DFT results

Formula, Space group, Case, Theory, Remark, Result
the reaction CH3OH* → CH3O* + H* on Al-terminated NiAl(100), -, -, rev-vdW-DF2, -, "d(O–H) at the transition state for the bond being cleaved 1.28 Å; abs(ν_imag) at the TS, rigid slab 1320 cm^-1; Bader charge on the adsorbate in the transition state (net) -0.79 e; change in forward activation energy on including zero-point energy -0.18 eV"
amorphous indium gallium zinc oxide with an atomic ratio of In:Ga:Zn = 1:4:1, -, "O atom (bonded to 1 In, 2 Ga and 1 Zn; 3.21 Å from the defect) at interstitial H (charge -1; as a hydroxyl; nearest metals Zn at 2.4 Å, Ga at 2.5 Å, In at 2.6 Å, Zn at 2.7 Å and Zn at 2.7 Å)", LAK on r²SCAN geometries, "such values missed their lab check; a learned potential made the glass; it may ionize in a larger cell; metals trap two of the electrons, and in HSE06 such forms are almost never as stable as charge +1", C_Q (e²qQ/h) of ¹⁷O 3.74 MHz
zirconium carbide, "Fm3̄m, No. 225", substitutional Ag on the C site (Ag_C), optB86b-vdW on r²SCAN geometries, not checked against measurements, "Ag impurity formation energy, referenced to bulk Ag and diamond 4.40 eV"
N on O's site with added H near the interface of amorphous Al2O3 on β-Ga2O3(-201), -, 1.1 Å into the β-Ga2O3 from interface 1, DFT (r2SCAN), one site in one model; the passivant doesn't stay bonded at the defect; includes a wider rearrangement of the stack; not checked against measurements, binding energy (positive if bound) relative to interstitial H 4.3 Å into the β-Ga2O3 (Fermi level at the VBM of β-Ga2O3) 0.53 eV
BN, F-43m, "Be on B's site next to C on N's site, charge -1, spin 1/2, about C3v symmetry, nucleus: B with 4 N at 1.55 to 1.57 Å, 3.83 Å from the atom with the most spin, mean of 3 alike", r²SCAN on HSE06 geometries, -, ¹¹B nuclear quadrupole coupling eQV_zz/h -0.19 MHz; spin-up minus spin-down electron count in the atom's Voronoi cell 0.006 electrons
clean m-ZrO₂(1̄11), -, "C atom (bonded to 2 O and C, and to O of the surface) of intact adsorbed EtCOOH, surface concentration Γ = 0.75 nm⁻²", r²SCAN+rVV10, "at best metastable, as a reacted form is lower; a bond of the surface opens", shortest C–O bond 1.33 Å; length of the longest carbon–oxygen bond 1.50 Å; C–C bond length 1.51 Å; length of the C-O bond to the substrate 1.42 Å; z coordinate relative to the highest non-hydrogen atom of the slab without adsorbate 1.0 Å
gas-phase formation of ScH₂Cl and HCl from ScHCl₂ and H₂ by protonolysis, -, -, ωB97X-D3(BJ), -, "length of the newly formed Sc–H bond in the first product 1.81 Å; Sc-H Mayer BO (bond formed, product 1) 0.96; net atomic charge of Sc in the first product by Hirshfeld partitioning 0.72 e; distance between the newly bonded H and Cl atoms in the second product 1.28 Å; second-product Mayer bond order for the newly created H–Cl bond 0.99"
uncovered In₀.₅Ga₀.₅As (110) crystal face, -, "etch step *In + *AsH2 + HF(g) → *In-F + AsH3(g) (HF turning AsH2 into AsH3, with its F going to In; once the site has reacted with 2 HF), supercell cross-section 1.46 nm²", r²SCAN+rVV10, the alloy is an ordered stand-in, interatomic distance between the newly bonded In and F atoms in the product 2.14 Å